First-principles data

Q: What does r2SCAN meta-GGA give for the 119Sn Mössbauer resonance in MgRh4Sn3 (#139)?
A: The site-averaged isomer shift δIS (CaSnO3 or SnO2 reference) is 1.38 mm/s.

Task: estimate the r2SCAN meta-GGA result for the 119Sn Mössbauer spectrum of ZnSn3(P2O7)2 (P21/c).
Answer: site-averaged isomer shift δIS (CaSnO3 or SnO2 reference) 3.45 mm/s

Q: What does r2SCAN+rVV10 give for the 119Sn Mössbauer resonance in La8Sn3Sb3 (#5)?
A: The site-averaged isomer shift δIS (CaSnO3 or SnO2 reference) is 1.91 mm/s.

Task: estimate the r2SCAN meta-GGA result for the 119Sn Mössbauer resonance in Nb12Sn3As (#47).
Answer: site-averaged isomer shift δIS (CaSnO3 or SnO2 reference) 1.40 mm/s

Q: What does r2SCAN meta-GGA give for the 119Sn Mössbauer resonance in ScNbSnC (#187)?
A: The site-averaged isomer shift δIS (CaSnO3 or SnO2 reference) is 2.06 mm/s.

Task: estimate the r2SCAN meta-GGA result for the 119Sn Mössbauer resonance in Hf5Zr5Sn6 (#38).
Answer: site-averaged isomer shift δIS (CaSnO3 or SnO2 reference) 1.62 mm/s

Q: What does r2SCAN+rVV10 give for the 119Sn Mössbauer resonance in BaSn4Te5 (#71)?
A: The site-averaged isomer shift δIS (CaSnO3 or SnO2 reference) is 3.60 mm/s.

Q: What does r2SCAN+rVV10 give for the 119Sn Mössbauer resonance in PdSn6Bi2 (#189)?
A: The site-averaged isomer shift δIS (CaSnO3 or SnO2 reference) is 2.79 mm/s.

Task: estimate the r2SCAN meta-GGA result for the 119Sn Mössbauer resonance in Ti12ZnSn3 (#47).
Answer: site-averaged isomer shift δIS (CaSnO3 or SnO2 reference) 1.51 mm/s

Task: estimate the r2SCAN+rVV10 result for the 119Sn Mössbauer resonance in MgCuSn2As4 (#82).
Answer: site-averaged isomer shift δIS (CaSnO3 or SnO2 reference) 1.87 mm/s

Task: estimate the r2SCAN meta-GGA result for the 119Sn Mössbauer resonance in Sn4As3P (#123).
Answer: site-averaged isomer shift δIS (CaSnO3 or SnO2 reference) 2.52 mm/s

Q: What does r2SCAN meta-GGA give for the 119Sn Mössbauer resonance in Ca2Cu2Sn3 (#63)?
A: The site-averaged isomer shift δIS (CaSnO3 or SnO2 reference) is 1.92 mm/s.

Q: What does r2SCAN meta-GGA give for the 119Sn Mössbauer resonance in Sr4Au7Sn9 (#115)?
A: The site-averaged isomer shift δIS (CaSnO3 or SnO2 reference) is 2.11 mm/s.

Task: estimate the r2SCAN+rVV10 result for the 119Sn Mössbauer resonance in InSn2GeTe4 (#10).
Answer: site-averaged isomer shift δIS (CaSnO3 or SnO2 reference) 3.36 mm/s

Q: What does r2SCAN+rVV10 give for the 119Sn Mössbauer resonance in Bi2Sn6Se9 (#63)?
A: The site-averaged isomer shift δIS (CaSnO3 or SnO2 reference) is 3.67 mm/s.

Q: What does r2SCAN meta-GGA give for the 119Sn Mössbauer resonance in Sr2Rh3Sn5 (#72)?
A: The site-averaged isomer shift δIS (CaSnO3 or SnO2 reference) is 1.89 mm/s.

Task: estimate the r2SCAN meta-GGA result for the 119Sn Mössbauer resonance in Ca4Au5Sn3 (#8).
Answer: site-averaged isomer shift δIS (CaSnO3 or SnO2 reference) 1.84 mm/s

Task: estimate the r2SCAN meta-GGA result for the 119Sn Mössbauer resonance in TiPt12Sn3 (#123).
Answer: site-averaged isomer shift δIS (CaSnO3 or SnO2 reference) 1.40 mm/s

Task: estimate the r2SCAN meta-GGA result for the 119Sn Mössbauer spectrum of CrPt2Sn4 (R-3m).
Answer: site-averaged isomer shift δIS (CaSnO3 or SnO2 reference) 1.92 mm/s

Q: What does r2SCAN meta-GGA give for the 119Sn Mössbauer resonance in V12CoSn3 (#47)?
A: The site-averaged isomer shift δIS (CaSnO3 or SnO2 reference) is 1.46 mm/s.

Task: estimate the r2SCAN meta-GGA result for the 119Sn Mössbauer resonance in BaAu4Sn6 (#187).
Answer: site-averaged isomer shift δIS (CaSnO3 or SnO2 reference) 2.65 mm/s

Q: What does r2SCAN meta-GGA give for the 119Sn Mössbauer resonance in Sc3FeSn3 (#12)?
A: The site-averaged isomer shift δIS (CaSnO3 or SnO2 reference) is 1.80 mm/s.

Q: What does r2SCAN meta-GGA give for the 119Sn Mössbauer spectrum of Sr2Ag3Sn4Ge (P-4m2)?
A: The site-averaged isomer shift δIS (CaSnO3 or SnO2 reference) is 2.09 mm/s.

Q: What does r2SCAN meta-GGA give for the 119Sn Mössbauer spectrum of YPtSn3 (Cmmm)?
A: The site-averaged isomer shift δIS (CaSnO3 or SnO2 reference) is 1.83 mm/s.